DFT results

Task: estimate the r2SCAN+rVV10 result for the reaction Hf(NMe2)4 → C8H23HfN4* + H* (by C-H scission; Hf(NMe2)4 = tetrakis(dimethylamido)hafnium) at a full inhibitor layer of 1-hexene (bound by BuCHCH2 → C6H11* + ½ H2; 3.4 per nm²), less one molecule per cell, on bare (110) face of tungsten (A = 1.48 nm² per cell).
Answer: reacting C-H distance at the transition state 1.69 Å, reacting H-W distance at the transition state 1.82 Å and reacting C-W distance at the transition state 2.64 Å

Q: What does r2SCAN+rVV10 give for the reaction Ru(EtCp)2 → C14H17Ru* + H* (by C-H scission, on the surface's metal atoms; Ru(EtCp)2 = bis(ethylcyclopentadienyl)ruthenium) at a full inhibitor layer of aniline (bound by aniline → C6H6N* + ½ H2; 3.9 per nm²) on molybdenum (110) surface with an ordered (2×1) oxygen adlayer in three-fold hollows at half-monolayer coverage (A = 1.82 nm² per cell)?
A: The reacting C-H distance at the transition state is 1.86 Å, the reacting H-Mo distance at the transition state is 1.78 Å and the reacting C-Mo distance at the transition state is 2.73 Å.

Q: What does r2SCAN+rVV10 give for the reaction Ru(tmm)(CO)3 → C7H5O3Ru* + H* (by C-H scission; Ru(tmm)(CO)3 = tricarbonyl(trimethylenemethane)ruthenium) at a full inhibitor layer of hexafluoroacetylacetone (enol) (bound by Hhfac → C5HO2F6* + ½ H2; 2.5 per nm²) on bare (0001) face of ruthenium (A = 1.57 nm² per cell) (remark: the inhibitors move aside, over an unknown barrier)?
A: The reacting C-H distance at the transition state is 1.61 Å, the reacting H-Ru distance at the transition state is 1.63 Å and the reacting C-Ru distance at the transition state is 2.07 Å.

Q: What does r2SCAN+rVV10 give for the reaction Hf(NMe2)4 → C8H23HfN4* + H* (by C-H scission; Hf(NMe2)4 = tetrakis(dimethylamido)hafnium) at a full inhibitor layer of pyridine (bound by pyridine → C5H4N* + ½ H2; 4.2 per nm²), less one molecule per cell, on bare (111) face of platinum (A = 1.67 nm² per cell)?
A: The reacting C-H distance at the transition state is 1.60 Å, the reacting H-Pt distance at the transition state is 1.66 Å and the reacting C-Pt distance at the transition state is 2.51 Å.

Task: estimate the r2SCAN+rVV10 result for the reaction Hf(NMe2)4 → C8H23HfN4* + H* (by C-H scission, on the surface's metal atoms; Hf(NMe2)4 = tetrakis(dimethylamido)hafnium) at a full inhibitor layer of (dimethylamino)trimethylsilane (bound by SiMe3(NMe2) → SiC5H14N* + ½ H2; 1.9 per nm²), less one molecule per cell, on bare cubic TaN(100), distorted (A = 1.54 nm² per cell) (remark: the ideal slab's distortion is peculiar to this cell).
Answer: reacting C-H distance at the transition state 1.73 Å, reacting H-Ta distance at the transition state 2.15 Å and reacting C-Ta distance at the transition state 2.42 Å

Q: What does r2SCAN+rVV10 give for the reaction Hf(NMe2)4 → C8H23HfN4* + H* (by C-H scission; Hf(NMe2)4 = tetrakis(dimethylamido)hafnium) at a full inhibitor layer of butanethiol (bound by BuSH → C4H9S* + H*; 2.5 per nm²) on bare TiC(100) (1.21 nm² cell) (remark: an unconfirmed saddle)?
A: The reacting C-H distance at the transition state (shorter of two) is 1.33 Å, the reacting C-H distance at the transition state (longer of two) is 1.62 Å and the reacting C-C distance at the transition state is 2.94 Å.

Task: estimate the r2SCAN+rVV10 result for the reaction Ru(EtCp)2 → C14H17Ru* + H* (by C-H scission; Ru(EtCp)2 = bis(ethylcyclopentadienyl)ruthenium) at a full inhibitor layer of aniline (bound by aniline → C6H6N* + ½ H2; 3.9 per nm²), less one molecule per cell, on bare Cu(100) (1.01 nm² cell) (remark: the inhibitors move aside, over an unknown barrier).
Answer: reacting C-H distance at the transition state 1.73 Å, reacting H-Cu distance at the transition state 1.59 Å and reacting C-Cu distance at the transition state 2.15 Å

Q: What does r2SCAN+rVV10 give for the reaction Ru(EtCp)(NC4H4) → C11H12NRu* + H* (by C-H scission, on the surface's metal atoms; Ru(EtCp)(NC4H4) = (ethylcyclopentadienyl)(pyrrolyl)ruthenium) at a full inhibitor layer of bis(dimethylamino)dimethylsilane (bound by SiMe2(NMe2)2 → SiC4H12N* + C2H6N*; 1.1 per nm²), less one molecule per cell, on bare TiN(100) (1.78 nm² cell)?
A: The reacting C-H distance at the transition state is 1.52 Å, the reacting H-Ti distance at the transition state is 2.05 Å and the reacting C-Ti distance at the transition state is 2.22 Å.